Simulation summary

Crystal & Symmetry & Case & Method & Result \\
\hline
Sn$_{3}$Ge$_{2}$C & I$\bar{4}$m2, No. 119 & [001] axis strained uniaxially by -2% & DFT-PBEsol & lowest optical phonon frequency at Γ (imaginary shown as negative) 42.85 cm⁻¹ \\
monoclinic Cu$_{2}$GeS$_{3}$ & - & (010) in-plane biaxial strain of +1% & DFT-r2SCAN & lowest optical phonon frequency at Γ (imaginary shown as negative) 68.10 cm⁻¹ \\
MgY$_{3}$O & Pm$\bar{3}$m, No. 221 & - & N12 & lowest optical phonon frequency at Γ (imaginary shown as negative) 138.8 cm⁻¹ \\
Mg$_{3}$BeSeTe$_{3}$ & Pmm2, No. 25 & - & DFT-HSE06 & lowest optical phonon frequency at Γ (imaginary shown as negative) 54.62 cm⁻¹ \\
GdCu2In & Fm-3m & - & LDA+U & lowest optical phonon frequency at Γ (imaginary shown as negative) 109.3 cm⁻¹ \\
TiTa$_{7}$ & P4/mmm, No. 123 & - & DFT-PBEsol & lowest optical phonon frequency at Γ (imaginary shown as negative) 80.72 cm⁻¹ \\
In$_{3}$SeS & P2/m, No. 10 & - & DFT-r2SCAN & lowest optical phonon frequency at Γ (imaginary shown as negative) 29.23 cm⁻¹ \\
SO$_{3}$ & P2$_{1}$/c, No. 14 & [001], [010] shear strain component = +4.5% & SevenNet-l3i5+D3(BJ) (machine-learned potential) & lowest optical phonon frequency at Γ (imaginary shown as negative) 35.54 cm⁻¹ \\
ScB$_{3}$N$_{4}$ & P$\bar{4}$m2, No. 115 & in the AlB$_{3}$N$_{4}$ lattice & DFT-PBEsol & lowest optical phonon frequency at Γ (imaginary shown as negative) -25.33 cm⁻¹ \\
IrPtSn$_{4}$ & P4/mmm, No. 123 & (001) in-plane biaxial strain of +1.6% & DFT-r2SCAN & lowest optical phonon frequency at Γ (imaginary shown as negative) 82.91 cm⁻¹ \\
MoGeAs & P3$_{2}$12, No. 153 & - & MACE-MPA-0 (machine-learned potential) & lowest optical phonon frequency at Γ (imaginary shown as negative) -29.05 cm⁻¹ \\
ordered Ga$_{0.5}$Al$_{0.5}$N & Pmmn, No. 59 & at 8 GPa & DFT-PBEsol & lowest optical phonon frequency at Γ (imaginary shown as negative) 163.5 cm⁻¹; κ$_{l}$,avg (300 K) 24.38 W m⁻¹ K⁻¹; isotopically pure lattice thermal conductivity κ$_{pure}$ at room temperature, averaged over x, y and z 24.56 W m⁻¹ K⁻¹ \\
SrPt$_{3}$Si$_{2}$ & P6/mmm, No. 191 & - & DFT-HSE06 & lowest optical phonon frequency at Γ (imaginary shown as negative) -65.05 cm⁻¹ \\
La$_{2}$Rh$_{4}$CuNiB$_{2}$ & I4/mmm, No. 139 & - & DFT-PBEsol & lowest optical phonon frequency at Γ (imaginary shown as negative) 11.71 cm⁻¹ \\
NbS & P$\bar{6}$m2, No. 187 & (10$\bar{1}$0) in-plane biaxial strain of -2% & rev-vdW-DF2 & lowest optical phonon frequency at Γ (imaginary shown as negative) 371.8 cm⁻¹ \\
WCoPt & Imm2, No. 44 & [010] axis strained uniaxially by -1% & PET-OMat-S (machine-learned potential) & lowest optical phonon frequency at Γ (imaginary shown as negative) 114.0 cm⁻¹ \\
Ga$_{3}$AlAs$_{2}$Sb$_{2}$ & Pmm2, No. 25 & - & DFT-HSE06 & lowest optical phonon frequency at Γ (imaginary shown as negative) 55.50 cm⁻¹ \\
BaCaZn$_{2}$Pb$_{2}$ & P$\bar{3}$m1, No. 164 & - & HSEsol & lowest optical phonon frequency at Γ (imaginary shown as negative) 33.20 cm⁻¹ \\
IrSnTe & P2$_{1}$/c, No. 14 & (001) in-plane biaxial strain of -4.5% & PET-OMat-S (machine-learned potential) & lowest optical phonon frequency at Γ (imaginary shown as negative) 65.19 cm⁻¹ \\
HgGa4As4S & R3m & - & DFT-PBEsol & lowest optical phonon frequency at Γ (imaginary shown as negative) 27.05 cm⁻¹ \\
InAl3Se4 & P63mc & - & HSE06+D3(BJ) & lowest optical phonon frequency at Γ (imaginary shown as negative) 14.75 cm⁻¹ \\
Cs$_{2}$Al$_{2}$P$_{2}$S & C2/m, No. 12 & - & HSE12s+SOC & lowest optical phonon frequency at Γ (imaginary shown as negative) 49.98 cm⁻¹ \\
YAg & Cmcm, No. 63 & - & DFT-r2SCAN & lowest optical phonon frequency at Γ (imaginary shown as negative) 88.32 cm⁻¹ \\
HfRuPdGa & I$\bar{4}$m2, No. 119 & - & DFT-HSE06 & lowest optical phonon frequency at Γ (imaginary shown as negative) 135.6 cm⁻¹ \\